DFT-PBE predicts that a S-for-I substitution (SI) in H3ISr2 in P-3m1 (1 of 4 replaced) has a cell parameter a of 4.232 Å, a length of lattice vector c of 7.434 Å, an average nearest-neighbor distance at the 20-coordinate dopant site of 3.706 Å and a per-atom volume change ΔV/V_0 of -4.410 %.